formula  space group  case  experiment  functional  result
Ga2GeO5  P-1  spin-paired calculation  Ga2GeO5 (Pnnm): density 4.98 g/cm³  r2SCAN  density 5.69 g/cm³; cohesive energy per atom 4.84 eV per atom
SrTiNb2N5  Cmcm  -  -  r2SCAN  density 5.45 g/cm³; decomposition energy (negative if stable) 20 meV/atom; cohesive energy per atom 6.15 eV per atom; total density of states (TDOS) at E_F 0.22 per eV per atom
NbFeBe4  F-43m  -  -  r2SCAN  density 5.15 g/cm³; decomposition energy (negative if stable) 71 meV/atom; cohesive energy per atom 4.55 eV per atom; total density of states (TDOS) at E_F 0.66 per eV per atom
Sc2Si5Sb3  R3m  spin-paired calculation  -  r2SCAN+rVV10  density 4.27 g/cm³; cohesive energy per atom 4.45 eV per atom; total density of states (TDOS) at E_F 0.162 per eV per atom
BaMnSc2S5  Pnnm  -  -  r2SCAN  density 3.64 g/cm³; decomposition energy (negative if stable) 12 meV/atom; cohesive energy per atom 5.16 eV per atom
Cr2ZnGe  P213  -  -  r2SCAN  density 6.88 g/cm³; decomposition energy (negative if stable) 27 meV/atom; cohesive energy per atom 3.10 eV per atom; total density of states (TDOS) at E_F 0.27 per eV per atom
Mo3S7  C2  -  -  r2SCAN+rVV10  density 4.36 g/cm³; decomposition energy (negative if stable) 11 meV/atom; cohesive energy per atom 4.84 eV per atom
LaNiB  Pbca  -  -  r2SCAN  density 6.75 g/cm³; decomposition energy (negative if stable) 11 meV/atom; cohesive energy per atom 5.34 eV per atom; total density of states (TDOS) at E_F 0.50 per eV per atom